According to r2SCAN+rVV10, a sheet of ThOPo (P4/nmm) (2 layers) has an ionization energy of 5.25 eV. At the HSE06 hybrid DFT level, CsAg3Se2(100) surface (C2/m, monoclinic) (7.6 Å slab) shows an ionization energy of 4.03 eV. At the HSE06 hybrid DFT level, Na2CrF4(010) surface (P2_1/c, monoclinic) (14.0 Å slab) shows an ionization energy of 4.29 eV. At the DFT-LDA level, a sheet of HfZr3S8 (R-3m) (3 layers) shows an ionization energy of 6.31 eV.